When CsPbO<sub>6</sub>I (P312) is calculated with PBEsol (remark: without LO-TO splitting), the highest zone-center phonon frequency is 649 cm⁻¹. We ran PBEsol on NiSn4 (I4/mmm) (+1.2% biaxial strain in the (001) plane) (remark: without LO-TO splitting) and found that its highest zone-center phonon frequency is 168 cm⁻¹.